PET-OMAD-S (machine-learned potential) predicts that Ag2AlBaMg (F222, #22) (F222 ordering) has a polycrystalline transverse sound velocity of 1.504 km s⁻¹ and a θD^el of 174.5 K.

PBEsol+SOC predicts that SiSm2Zn (P4/mmm, #123) has a theoretical VBM–CBM gap of 0.00 eV.

BEEF-vdW gives GeRb2Se4Zn (P42/mcm, #132) an E − E(I-42m ordering) of 130.0 meV atom⁻¹.

r2SCAN gives Ag2F6Tc (P-3m1, #164) a volumetric mass density of 6.172 g cm⁻³, a mean distance to the closest neighbouring atom of 2.078 angstrom, a cell length a of 5.616 angstrom, a c-axis length of 4.212 angstrom and an average of the 3 shortest interatomic distances from the Ag site of 2.555 angstrom.

vdW-DF2 gives AgMn2Ta3 (P4/mmm, #123) an electronic DOS in a window of about ±0.2 eV centered on the Fermi energy of 0.672 states/eV per atom.

PBEsol predicts that CuGe4MnSc2 (Amm2, #38) has a volume of 15.7 Å³/atom.

PBEsol+SOC predicts that Al4Cu3Pt (Im-3m, #229) has an electronic DOS in a window of about ±0.2 eV centered on the Fermi energy of 0.214 states/eV per atom.

TM predicts that Fe3MnPdPt (Pmm2, #25) (remark: doubtful: it includes the strain energy of another functional's geometry) has a ΔHf of 0.04 eV per atom.

r2SCAN predicts that BiCrF6 (R-3, #148) (remark: doubtful: it relaxed to a cell whose proportions differ from the given one's by over 8%) has a net spin moment of 0.38 μB per atom.

r2SCAN+rVV10 predicts that NiO (nickel(II) oxide) (I4/mmm, #139) (ferromagnetic alignment) has a net spin moment of 1.00 μB per atom.

LDA predicts that Br (bromine) (Cmce, #64) has a me* of 0.87 m_e.

HSE06 predicts that CdCu2GeSe2Te2 (C2, #5) has a theoretical direct band gap of 0.832 eV.